DFT results

crystal, symmetry, system, functional, result, experiment
Bi7PS12, Pm, -, rev-vdW-DF2, theoretical smallest direct gap 0.885 eV, -
Rb2KNb3O9, P3m1, at 6 GPa, WC, theoretical smallest direct gap 2.552 eV, -
CdI2-type silicon disulfide, -, under an applied pressure of 4 GPa, DFT (LDA), theoretical smallest direct gap 1.886 eV, -
C2H6N10S2, P-1, -, HSE06+D3(BJ), theoretical smallest direct gap 3.476 eV, -
tungsten disulphide (WS2), P-6m2, under an applied pressure of 4.5 GPa, LDA+SOC, theoretical smallest direct gap 1.744 eV, "WS2 (P63/mmc) at ambient pressure: smallest direct gap 1.98 eV (300 K, A exciton transition energy, exciton binding not added)"
Rb2Cu2TiS4, P42/mcm, "+1% (001) biaxial strain, out-of-plane dimension fixed", DFT-PBEsol, theoretical smallest direct gap 1.874 eV, -
Na2SrCdSb2, P-4m2, -, DFT-PBEsol, theoretical smallest direct gap 0.433 eV, -
chalcopyrite CuBSe2, I-42d, at 3 GPa, DFT-HSE06, theoretical smallest direct gap 2.328 eV; hole mass (harmonic mean over directions) 0.381 m_e, -
Cd3CaO4, Cmmm, lattice fixed to that of Sr3CaO4, PBE0, theoretical smallest direct gap 1.531 eV, -
Na2Ba2UO2S4, P-1, +3% equibiaxial strain in (001), DFT-HSE06, theoretical smallest direct gap 2.690 eV, -
Sn3Si2GeN8, Cm, under an applied pressure of 10 GPa, DD-RSH-CAM, theoretical smallest direct gap 3.100 eV, -
La3NbO7, Cmcm, shear strain of +1.2% between the [001] and [100] directions, DFT-HSE06, theoretical smallest direct gap 4.607 eV; energy relative to the unstrained cell 0.620 meV/atom; shear stress 1.117 GPa, -